DFT results

We ran PBE+D3(BJ) on VPtS$_2$Se$_2$ (C2/m, no. 12) and found that its average distance from the V site to its 6 nearest neighbors is 2.428 Å.
We ran LDA on δ-titanium(III) nitride (remark: without LO-TO splitting) and found that its ω$_{max}$(Γ) is 553 cm-1.
We ran PBE on SnSiO$_4$ (I4$_1$md, no. 109) (keeping the SnGeO$_4$ lattice) (remark: doubtful) and found that its calculated energy gap is 1.2 eV.
When Zr3WMo2N6 (P3m1) (at 20 GPa) is calculated with r2SCAN, the calculated energy gap is 0.0 eV.